Simulation summary

gas-phase ligand-exchange reaction ReCl5 + SiH2I2 → ReCl4I + SiH2ClI by ωB97X-D3(BJ) => newly formed Re–I bond distance in product 1 2.51 angstrom, Mayer's bond order for the new rhenium-iodine bond in the first-listed product 1.30, Hirshfeld partial charge on the Re atom of the first product 0.39 e, length of the new silicon–chlorine bond in the second reaction product 2.04 angstrom, Mayer bond order of the second product's new silicon–chlorine bond 1.18, Si Hirshfeld charge (product 2) 0.30 e